Task: estimate the r²SCAN result for tungsten molybdenum silicide (WMoSi4) (P4/mmm).
Answer: average partial charge on tungsten by Bader partitioning 0.11 e, average partial charge on molybdenum by Bader partitioning 0.15 e and average partial charge on silicon by Bader partitioning -0.07 e

Q: What does r²SCAN give for BiMg2O4 (Fd-3m)?
A: The average partial charge on bismuth by Bader partitioning is 2.04 e, the average partial charge on magnesium by Bader partitioning is 1.76 e and the average partial charge on oxygen by Bader partitioning is -1.39 e.